{"formula": "(101) surface of α-cristobalite SiO2 with 4.9 Q³ silanols/nm²", "case": "band of the Si-O stretch of OH bonded to Hf and Si (one mode per cell) at the reacting site after the step Hf-O-H* + SiMe3(NMe2) → Hf-O-SiMe3* + HNMe2 (earlier: HfCl4 binds at O-H and loses Cl as HCl, then H2O replaces the grafted group's Cl with OH, releasing HCl (three times)), 1.6 nm² cell", "xc": "r²SCAN+rVV10", "remark": "not checked against measurements; the product may have lower forms", "IR band intensity per simulation cell (electric field along the surface normal) [km/mol]": 52}
{"formula": "protolysis reaction AlF3(g) + (CH3)3CNH2(g) → Al((CH3)3CNH)F2(g) + HF(g)", "xc": "collision-limit rate theory on r²SCAN-D4//ωB97X-D3(BJ)", "remark": "the same calculation in ωB97M-V missed its lab check on rates; no saddle was found, and the real rate may be far lower; the pair may be trapped as a complex", "log10 of an upper limit on the rate constant (cm³ molecule⁻¹ s⁻¹) at 100 °C in the high-pressure limit": -21.3, "log10 of an upper limit on the rate constant (cm³ molecule⁻¹ s⁻¹) at 200 °C in the high-pressure limit": -19.0, "log10 of an upper limit on the rate constant (cm³ molecule⁻¹ s⁻¹) at 300 °C in the high-pressure limit": -17.5, "log10 of an upper limit on the rate constant (cm³ molecule⁻¹ s⁻¹) at 400 °C in the high-pressure limit": -16.4}
{"formula": "reaction Cu(acac)2(g) + HCHO(g) → Cu(s) + 2 CH3CCH(g) + 2 CH2CO(g) + CO(g) + 2 H2O(g)", "case": "acac: acetylacetonate", "xc": "RPBE//rev-vdW-DF2", "remark": "this method missed its lab check, putting depositions too far uphill", "electronic contribution to the reaction energy [eV]": 4.77, "ΔG at 200 °C with each gas at 1 bar [eV]": 0.38, "ΔG at 300 °C with each gas at 1 bar [eV]": -0.44, "ΔG at 400 °C with each gas at 1 bar [eV]": -1.26}
{"formula": "amorphous InGaZnO_x (In/Ga/Zn molar ratio 2/1/3)", "case": "In atom (bonded to 5 O; 3.50 Å from the defect) at interstitial H (charge -1; as H on metal; nearest metals In at 1.8 Å, Zn at 2.4 Å, Zn at 2.5 Å, In at 2.8 Å and Zn at 3.0 Å)", "xc": "r2SCAN meta-GGA", "remark": "such values missed their lab check, which had only other elements; a learned potential made the glass; usually not the lowest form at this charge", "¹¹⁵In C_Q [MHz]": -155, "asymmetry parameter η of the electric field gradient tensor": 0.73}